| compound | space group | system | theory | remark | result |
|---|---|---|---|---|---|
| a-InGaZnO (In:Ga:Zn = 5:1:6) | - | O atom (bonded to 2 In and 2 Zn; 2.76 Å from the defect) at interstitial H (charge -1; as a hydroxyl; nearest metals Zn at 2.2 Å, Zn at 2.4 Å, In at 2.5 Å, Zn at 2.7 Å and In at 2.7 Å) | HSE06 on r²SCAN geometries | such values missed their lab check; a learned potential made the glass; it may ionize in a larger cell; metals trap two of the electrons, and in HSE06 such forms are almost never as stable as charge +1 | quadrupole coupling C_Q of ¹⁷O 4.60 MHz |
| aqueous conversion of [MoO(C3H2O4)(OH)(H2O)2] (distorted octahedral, doublet, ligand bound by 2 carboxyl O) to [MoO(C3H2O4)(OH)(H2O)] (trigonal bipyramidal, doublet, ligand bound by 2 carboxyl O) | - | balanced by liquid water; ligand, in any protonation state: malonate | r²SCAN-D4/SMD//B3LYP-D4 with no outer waters | not checked against measurements | standard Gibbs energy change at 25 °C 6.8 kJ/mol |
| Sb(C6H6O7)(OH)(aq) + H2O = Sb(C6H4O7)(H2O)2⁻ + H⁺ | - | ligand, in any protonation state: citrate | r²SCAN-D4/SMD//B3LYP-D4 with no outer waters and a literature proton hydration energy | the same calculation in ωB97M-V/SMD missed its lab check; the method's mean absolute error on like measurements is 4.0 log units | pKa at 25 °C 5.6 |
| alpha-quartz silicon dioxide | #154 | S(O)–v(Si) complex, charge 0, C1 symmetry, local vibrational mode: the highest of 2, mostly of atoms other than the defect's S, in a phonon gap | RPBE at r²SCAN's lattice | its lab check passed, but had no case like this; the defect's name may not fit its relaxed structure | harmonic wavenumber 927 cm-1 |
| intragranular diffusion of H in bulk Mo | - | - | DFT (r2SCAN) | this method missed its lab check | migration barrier of the interstitial H 0.17 eV |
| an O vacancy with added 2 H near the interface of HfO2 on Ge(001) | - | 0.4 Å into the amorphous HfO2 from interface 1, the upper (001) face of Ge against HfO2 | DFT (r2SCAN) | one site in one model; shallow levels aren't counted; the passivant doesn't stay bonded at the defect; includes a wider rearrangement of the stack | stable charge with the Fermi level at the VBM of Ge 2 e; stable charge with the Fermi level at the CBM of Ge 0.00 e |
| surface reaction of adsorbed ScBr2 with adsorbed H, giving adsorbed ScBr and HBr, on the mixed Sc/Si-terminated (010) face of ScSi with axes ordered c < a < b | - | - | RPBE//rev-vdW-DF2 | this method puts whole depositions too far uphill | reaction energy (each species adsorbed separately) 3.32 eV |
| rock salt AlN with C on 4.17% of the anion sites and O on 4.17% of the anion sites | - | relaxed lattice, Al48C2N44O2 simulation cell | r²SCAN+rVV10 | - | effective coordination number of Al 6.0; mean bond length of Al 2.021 Å; effective coordination number of N 6.0; mean bond length of N 2.020 Å; effective coordination number of O 5.9; mean bond length of O 2.082 Å |